Calculated properties

r²SCAN+rVV10+SOC predicts that a (100)-oriented surface of Tl2HSBr (space group P2_1/m) (18.0-Å-thick slab) has a theoretical smallest direct gap of 1.929 eV. r²SCAN predicts that the (010) surface of Cd2HgSeTe2 (space group Cm) (4.5 Å film) has a theoretical smallest direct gap of 2.025 eV. HSE predicts that SiSb2Te4 (space group R-3m) has a theoretical smallest direct gap of 0.532 eV and a hole mass (harmonic mean over directions) of 0.089 m_e. HISS gives a (100) slab of InAlO3 (thickness: approx. 10 Å, indexing: ordered cell) a theoretical smallest direct gap of 4.244 eV. GGA-PBEsol gives a (100) slab of Zn2Ge3O8 (slab thickness of about 10 Å, indexed in the ordered cell, Zn atoms nearest the surface replaced with Cd) a theoretical smallest direct gap of 1.810 eV. HISS+SOC gives a (001)-oriented surface of SrSnF6 (space group Fm-3m) (17.5-Å-thick slab) a theoretical smallest direct gap of 8.620 eV. SCAN+rVV10 gives a (100) film of HgTlCl (about 9 Å thick (on the ordered crystal's own axes), with Br for the outermost Cl) a theoretical smallest direct gap of 2.092 eV. HSE predicts that vacancy-ordered double perovskite potassium hexachlorotitanate (space group Fm-3m) has a theoretical smallest direct gap of 3.542 eV. r²SCAN gives a (001)-oriented surface of CsAgTeS3 (space group P2_1/c) (8.2-Å-thick slab) a theoretical smallest direct gap of 2.459 eV. HSE gives RuAsSe (space group P2_1) a theoretical smallest direct gap of 1.910 eV and a hole mass (harmonic mean over directions) of 0.873 m_e. HSE gives the (11-20) surface of LiAgC2 (space group P-6m2) (3.8 Å film) a theoretical smallest direct gap of 4.308 eV. HSE predicts that a (11-20)-oriented surface of InGa4As3Sb2 (space group R3m) (4.2-Å-thick slab) has a theoretical smallest direct gap of 2.147 eV. GW (G0W0 from PBEsol) predicts that a freestanding sheet of Mo2STe3 (space group C2/m) (3-layer) has a theoretical smallest direct gap of 1.305 eV. HSE gives a (100)-oriented surface of Cs2PdH4 (space group P4_2/mnm) (15.3-Å-thick slab) a theoretical smallest direct gap of 4.003 eV. DFT-LDA gives a (10-10)-oriented surface of SiSn (space group P-3m1) (slab thickness 7.3 Å, H-passivated) a theoretical smallest direct gap of 1.079 eV. HISS predicts that Ba4CaTe5 (space group R-3m) has a theoretical smallest direct gap of 3.026 eV. r²SCAN gives a (010)-oriented surface of wurtzite-derived orthorhombic zinc tin nitride (space group Pna2_1) (10.1-Å-thick slab) a theoretical smallest direct gap of 0.725 eV. HSE06+D3 predicts that a freestanding sheet of CuBiSeTe (space group R-3m) (1 monolayer) has a theoretical smallest direct gap of 0.997 eV. r²SCAN predicts that a (100)-oriented surface of mercury sulfide (space group Pmmn) (8.4-Å-thick slab) has a theoretical smallest direct gap of 1.178 eV. Measurements on bulk HgS (α (cinnabar, hexagonal), P3121) find a band gap of 2.0 eV. HISS gives a (100)-oriented surface of GaAl2As3 (space group Pmn2_1) (6.0-Å-thick slab) a theoretical smallest direct gap of 1.522 eV. HISS gives a (100)-oriented surface of Rb2CuAuCl2Br4 (space group I4/mmm) (14.8-Å-thick slab) a theoretical smallest direct gap of 1.425 eV. GGA-PBEsol predicts that a (110)-oriented surface of Al2PSb (space group I-42d) (4.1-Å-thick slab) has a theoretical smallest direct gap of 1.877 eV. HSE predicts that Ba3O2 (space group I41md) (remark: doubtful: the gap is so narrow that the bands may be crossed or inverted) has a theoretical smallest direct gap of 0.562 eV. HSE predicts that a (110)-oriented surface of chalcopyrite copper gallium diselenide (7.9-Å-thick slab) has a theoretical smallest direct gap of 2.192 eV. Experiment gives bulk CuGaSe2 (chalcopyrite, I-42d) a band gap of 1.66 eV. HSE gives a (11-20)-oriented surface of In2AlNAs2 (space group P3m1) (3.9-Å-thick slab) a theoretical smallest direct gap of 2.488 eV. r²SCAN+D3(BJ) predicts that RhTeBr (space group P21/m) has a theoretical smallest direct gap of 0.805 eV. evGW0@r²SCAN predicts that a (100)-oriented surface of GaAlSb2 (space group Pmn2_1) (4.3-Å-thick slab) has a theoretical smallest direct gap of 2.950 eV. HISS predicts that the (010) surface of Cu2HgSiSSe3 (space group Cm) (12.0 Å film) has a theoretical smallest direct gap of 1.985 eV. HSE03 gives a (001)-oriented surface of InRhO3 (space group Pnma) (10.5-Å-thick slab) a theoretical smallest direct gap of 1.988 eV. HSE06@PBE gives a freestanding sheet of 2H-tin disulfide (space group P-3m1) (3-layer) a theoretical smallest direct gap of 2.610 eV. Experimentally, bulk SnS2 (CdI2 type, P-3m1) has a smallest direct gap of 2.88 eV (single crystal, forbidden direct transitions, optical absorption). HISS predicts that a (010)-oriented surface of LiVF6 (space group C2/m) (10.8-Å-thick slab) has a theoretical smallest direct gap of 5.417 eV. MS1 gives a (010)-oriented surface of AgBi2Se3Cl (space group P2_1/m) (4.1-Å-thick slab) a theoretical smallest direct gap of 1.633 eV.